GdRu2 (P63/mmc): calculated and measured properties

Lattice constant c. Calculations give 8.964 Å with r²SCAN, 8.894 Å with vdW-DF-cx, 9.055 Å with BEEF-vdW, 9.039 Å with PBE0, 8.851 Å with GGA-PBEsol, 9.177 Å with BLYP, 9.155 Å with B3LYP, 8.984 Å with GGA-PBE, 8.781 Å with DFT-LDA, 9.054 Å with r2SCAN0, 9.031 Å with HSE, 8.959 Å with rev-vdW-DF2, 8.926 Å with r2SCANh and 9.01 Å with optB88-vdW. Experiment gives 8.904 Å (MgZn2 type (C14)).